{"compound": "La4RuAu3", "space_group": "P4/mmm", "method": "r²SCAN", "average on-site plus induced spin moment μs per Ru [μ_B]": 0.33}
{"compound": "Sc2Pt2Ag", "space_group": "P4/mbm", "method": "r²SCAN", "imaginary dielectric function ε2 (interband only) at 0.5 eV": 84, "imaginary dielectric function ε2 (interband only) at 0.75 eV": 49, "imaginary dielectric function ε2 (interband only) at 1 eV": 40, "imaginary dielectric function ε2 (interband only) at 1.25 eV": 25, "imaginary dielectric function ε2 (interband only) at 1.5 eV": 19, "imaginary dielectric function ε2 (interband only) at 2 eV": 9.7}